First-principles data

Task: estimate the transition-state theory on r²SCAN+rVV10 (no better than guessing on published processes) result for the initial uptake of MoCl5 after the inhibitor acetylacetone (enol) (100 Pa; a layer with a one-molecule gap in each cell wherever it stays) on wurtzite CoO(0001) with 5.7 bridging OH per nm² (a model of cobalt's native oxide) versus amorphous SiO2 with 4.1 OH per nm² (gas-phase precursor at a pressure of 10 Pa) (remark: this method missed its lab check on sticking probabilities; first steps on ideal surfaces, not a film's selectivity; one patch of a glass that a learned potential made; the slab has a lower form; this approach missed its lab check on selectivity; uptake on SiO2 may be too low; uptake on oxidised Co may be too high).
Answer: base-10 logarithm of the oxidized-Co-to-SiO2 uptake rate ratio at 250 °C 1.0 and base-10 logarithm of the oxidized-Co-to-SiO2 uptake rate ratio at 400 °C 1.8